| compound | symmetry | system | theory | remark | result |
|---|---|---|---|---|---|
| alpha-aluminum(III) oxide | R-3c | vacancy-nitrogen pair (V<sub>O</sub>–N<sub>O</sub>), charge +1, atom: N with 4 Al at 1.84 to 1.93 Å, part of the defect | r2SCAN | - | N Bader charge q (ground state) -2.31 e |
| gas-phase reaction Ru(cyclo[CHCHCHCHN])(EtCp) + Si(OH)4 → Ru(cyclo[CHCHCHCHN])(OSi(OH)3) + EtCpH | - | second reactant: a molecular model of a silanol, in a model with no Si-H; surface modeled: silica; EtCpH: 1-ethylcyclopentadiene | PBE0-D3(BJ)//ωB97X-D3(BJ) | not checked against measurements; the saddle lies below the separated products | ΔH‡(298 K) relative to separated reactants on the singlet surface 161.5 kJ/mol |
| amorphous Ga<sub>2</sub>O<sub>3</sub> (a-Ga<sub>2</sub>O<sub>3</sub>) | - | Ga atom (bonded to 6 O; to 5 O without the defect; 3.56 Å from the defect) at interstitial H (charge -1; as a hydroxyl; nearest metals Ga at 2.4 Å, Ga at 2.4 Å, Ga at 2.8 Å, Ga at 3.2 Å and Ga at 3.4 Å) | HSE06 on r²SCAN geometries | such values missed their lab check; a learned potential made the glass; metals trap two of the electrons, and in HSE06 such forms are almost never as stable as charge +1; includes a lasting rearrangement of the glass | ⁷¹Ga quadrupolar coupling constant C_Q 6.9 MHz |
| pristine rhodium (111) substrate | - | C atom (in C6H18HfN3; bonded to 3 H and N; C-N 1.45 Å) of the adsorbed product of the step Hf(NMe2)4 → Hf(NMe2)3* + NMe2*, coverage 1.01 per nm² | r²SCAN ΔSCF on r²SCAN+rVV10 geometries | not checked against measurements; the product may have lower forms; the hole is probably overscreened in this small cell | vacuum-referenced C 1s binding-energy shift (work function of the adsorbate-free surface added) vs. C bonded to 3 H and N in gas-phase tetrakis(dimethylamino)hafnium -0.21 eV; final-state (screening) part of the C 1s shift (relative to C bonded to 3 H and N in gaseous Hf(NMe2)4, after adding the adsorbate-free surface's work function) -1.71 eV |
| fluorinated monoclinic ZrO2(-111), with 18.0 F per nm² | - | etch step *ZrF4 + HF(g) → *ZrF4-F + H (on 1 O) (HF splitting its H-F bond), at a site with one Zr that starts bonded to O at 1.97, O at 1.99, O at 2.24, F at 2.02, F at 2.07, F at 2.16 and F at 2.36 Å, 1.33 nm² cell | HSE06-D3(BJ)//r²SCAN+rVV10 | not checked against measurements; the surface is metastable, as it has a lower form | activation barrier relative to the adsorbed reactants 1.22 eV; E<sub>TS</sub> (relative to separated reactants) 0.55 eV |
| hexagonal cadmium monosulfide | - | arsenic at the cadmium position, with the pure elements as reservoirs | r²SCAN+rVV10 with HSE06 band edges | not checked against measurements | defect formation enthalpy with the Fermi energy at midgap 2.38 eV; most stable charge state with the Fermi level at midgap 1 e |
| cyclo[C(C(C)(CH))CCC(CH<sub>3</sub>)(O)CHCH](ads) + O(ads) → cyclo[C(C(C)<sub>2</sub>)CCC(CH<sub>3</sub>)(O)CHCH](ads) + OH(ads) on Ru(10-11) | - | - | RPBE//rev-vdW-DF2 | not checked against measurements | ΔE<sub>rxn</sub> (species adsorbed separately) 0.82 eV |
| gas-phase dissociative ionization e⁻ + InH3(PMe3) → InH3 + PMe3⁺ + 2 e⁻ | - | - | PBE0-D3(BJ)//ωB97X-D3(BJ) | not checked against measurements | reaction threshold energy from thermochemistry at 0 K 8.52 eV |
| V_W–H_ad complex (V = vanadium) in free-standing ML 2H-WS<sub>2</sub> | - | - | r²SCAN+rVV10 | the same atoms are lower as another defect; a lower bound, as the guest's own compounds aren't counted; not checked against measurements | formation energy in the neutral charge state (W-rich, bcc V and H<sub>2</sub> gas as the V and H reservoirs) 0.18 eV; formation energy in the neutral charge state (S-rich, bcc V and H<sub>2</sub> gas as the V and H reservoirs) -2.37 eV |
| amorphous InGaZnO4 | - | O atom (bonded to 2 In and 2 Ga; 3.29 Å from the defect) at interstitial H (charge -1; as H on metal; nearest metals Ga at 1.8 Å, In at 2.0 Å, Ga at 2.9 Å, In at 2.9 Å and In at 3.0 Å) | HSE06 on r²SCAN geometries | such values missed their lab check; a learned potential made the glass; usually not the lowest form at this charge | C_Q(¹⁷O) 1.74 MHz |
| H:Si<sub>0.5</sub>Ge<sub>0.5</sub>(001)-2×1 | - | reaction H* + H* → H2(g) (recombinative desorption) at the two atoms of one dimer (Si-H and Si-H), 2.46 nm² cell | transition-state theory on RPBE//r²SCAN+rVV10 | r2SCAN+rVV10 missed its lab check on barriers; one random arrangement of the alloy | base-10 logarithm of the barrier-crossing rate constant in s⁻¹ at 400 °C -4.7; base-10 logarithm of the barrier-crossing rate constant in s⁻¹ at 600 °C -0.5; base-10 logarithm of the barrier-crossing rate constant in s⁻¹ at 800 °C 2.1; base-10 logarithm of the barrier-crossing rate constant in s⁻¹ at 1000 °C 3.9 |
| the reaction AlH3(N(CH3)3)* → AlH2(N(CH3)3)* + H* on Mo(110) precovered with 5.3 Br per nm² | - | 1.12 nm² cell | harmonic transition-state theory on r²SCAN+rVV10//rev-vdW-DF2 | the same calculation in rev-vdW-DF2 missed its lab check on clean surfaces' barriers; the layer rearranges into a higher form than its reference, and a lower one may exist; may be too fast, as any rise to the separated fragments isn't counted | log10(reaction probability per collision from the gas) at 300 °C, site blocking by the layer ignored 0.0 |
| distorted, bare (100) slab of cubic TaN | - | surface Ta atom (bonded to 5 N, and to O of the adsorbate; 0.6 Å below the adsorbate-free surface's top heavy atom; one of 2 alike) beside intact adsorbed HCOOH, coverage 0.65 per nm² | RPBE ΔSCF on r²SCAN+rVV10 geometries | its lab check passed, but had no case like this; the thin slab distorts; the surface is metastable, as it has a lower form; the slab is probably too thin, so it may be 0.4 eV off; at best metastable, as a reacted form is lower | Ta 4f7/2 relative binding energy (substrate line set to zero) -0.18 eV |
| diamond cubic elemental silicon | Fd-3m | iron-gallium pair (Fe<sub>i</sub>–Ga<sub>Si</sub>), charge 0, spin 3/2, about C3v symmetry, nucleus: Si with 1 Ga at 2.33 Å and 3 Si at 2.34 Å, 4.82 Å from the atom with the most spin | HSE06 | the isotropic part lacks core polarization | ²⁹Si principal hyperfine coupling constant (smallest in magnitude) -3.19 MHz; ²⁹Si principal hyperfine coupling constant (intermediate in magnitude) -3.19 MHz; largest-magnitude principal component of A(²⁹Si) -4.20 MHz |
| *Al(N(CH<sub>3</sub>)<sub>2</sub>)3I → *Al(N(CH<sub>3</sub>)<sub>2</sub>)3 + *I on Al<sub>3</sub>Sc(111) (Al/Sc termination) | - | - | optB88-vdW//rev-vdW-DF2 | this method puts whole depositions too far uphill | ΔE<sub>rxn</sub> (species adsorbed separately) -0.24 eV |
| dissociation of adsorbed PH<sub>3</sub> into PH<sub>2</sub>* and H* on Si-terminated Mo<sub>3</sub>Si(110) | - | - | rev-vdW-DF2 | not checked against measurements | ΔE<sub>rxn</sub> (species adsorbed separately) 0.16 eV |